First-principles data

BaPdZn2 (R-3m), +3.6% biaxial strain in the (0001) plane, other dimensions held by r2SCAN -> calculated bandgap 0.0 eV
Sc3InBN5 (Imm2) by PBEsol -> enthalpy of formation -0.8 eV atom⁻¹
InSn (P-1) by PBEsol -> D(E) averaged from about 0.2 eV below to about 0.2 eV above E_F 0.492 states/eV per atom, average band velocity magnitude at E_F 12.57 10⁵ m/s, direction-averaged Drude plasma frequency 9.956 eV, ρ_0λ averaged over transport directions 7.145 10⁻¹⁶ Ω m²
Fr2MnI5Cl (I4mm) by PBEsol+U -> magnetic moment 0.3 μB/atom